Q: What does DFT-r2SCAN give for Sr2MgPt2Al (Ibam)?
A: The shear modulus of elasticity is 20.1 GPa, the E is 53.5 GPa, the negative ratio of transverse to axial strain is 0.33, the ρ_calc is 7.10 g/cm³, the modulus of hydrostatic compression is 51.2 GPa and the universal anisotropy is 1.2.